First-principles data

With DFT (r2SCAN), we obtain for (V_O + F) near the interface of amorphous SiO₂ with overlying monoclinic HfO₂(001) (located in the monoclinic-phase HfO₂, 1.5 Å off interface #1) (remark: one site in one model; shallow levels aren't counted) a stable charge with the Fermi level at the VBM of monoclinic HfO2 of 1 e and a stable charge with the Fermi level at the CBM of monoclinic HfO2 of -1 e.